Computed values

BiZnZr$_{6}$ [#200] was studied in r²SCAN, where its bulk elastic modulus equals 100 GPa.
La2Ir3Al9 [Cmcm] was studied in r²SCAN, where its unscreened Drude plasma energy equals 2.95 eV, its smallest principal value of unscreened ħω_p equals 2.09 eV, its lowest volume plasmon energy E$_{p}$ equals 15.96 eV, its total solar absorptance of an opaque surface equals 52 %, its visible transmittance T$_{vis}$ at a film thickness of 10 nm equals 18 % and its spectral width of the hyperbolic regime equals 0.00 eV.
Within HSE06, monoclinic Cs₂PrSmS₄ [P2/m] (remark: 4f levels left out) is found to have a calculated E$_{gap}$ of 2.99 eV.
Within r2SCAN+U, YNMO [#14] is found to have an electric field gradient V$_{zz}$ at Mn of 1.21 ×10²¹ V/m², an EFG asymmetry parameter η at the Mn site of 0.50, an absolute value of the nuclear quadrupole coupling constant of manganese of 9.68 MHz and a maximum manganese nuclear quadrupole resonance (NQR) frequency of 2.78 MHz.
Hf$_{4}$In$_{3}$Mo [#123] was studied in r²SCAN, where its electric field gradient V$_{zz}$ at Mo equals 14.7 ×10²¹ V/m², its EFG asymmetry parameter η at the Mo site equals 0.00, its absolute value of the nuclear quadrupole coupling constant of molybdenum equals 7.79 MHz and its maximum molybdenum nuclear quadrupole resonance (NQR) frequency equals 2.34 MHz.
Within r²SCAN, As$_{2}$Ba$_{3}$O$_{16}$P$_{4}$ [#15] is found to have a valence-band separation E$_{v1}$ − E$_{v2}$ of 0.00 eV.
Within r²SCAN, GaPdZr$_{4}$ [#124] is found to have an E$_{form}$ of -0.49 eV atom⁻¹.
CrMoPtRu [#47] was studied in r²SCAN, where its unscreened Drude plasma energy equals 5.89 eV, its smallest principal value of unscreened ħω_p equals 5.50 eV, its lowest volume plasmon energy E$_{p}$ equals 12.73 eV, its plasmonic quality factor −ε$_{1}$/ε$_{2}$ at 633 nm equals 0.01, its total solar absorptance of an opaque surface equals 34 % and its visible transmittance T$_{vis}$ at a film thickness of 10 nm equals 10 %.
CRh$_{2}$V$_{2}$ [#166] was studied in r²SCAN, where its stiffness matrix element C$_{11}$ equals 441 GPa, its stiffness matrix element C$_{12}$ equals 128 GPa, its stiffness matrix element C$_{13}$ equals 158 GPa, its stiffness matrix element C$_{33}$ equals 473 GPa, its stiffness matrix element C$_{44}$ equals 92.2 GPa and its stiffness matrix element C$_{14}$ equals 18.4 GPa.
BaSn$_{2}$ [#141] was studied in r²SCAN, where its Fermi-level density of states equals 0.46 per eV per atom.
Within r²SCAN, AlLa$_{2}$Pd$_{3}$Sn$_{4}$ [#115] is found to have an electron occupation of the 5d subshell per lanthanum atom of 2.1, a mean energy of the filled lanthanum 5d states measured from the Fermi level of -2.30 eV, an electron occupation of the 4f subshell per lanthanum atom of 0.2, a mean energy of the filled lanthanum 4f states measured from the Fermi level of -1.64 eV, an electron occupation of the 4d subshell per palladium atom of 9.3 and a mean energy of the filled palladium 4d states measured from the Fermi level of -3.40 eV.
Within r²SCAN, trimanganese silicide [#139] is found to have a volume dependence of the magnetic moment, ∂ln m/∂ln V of 1.13 and a K of 150 GPa.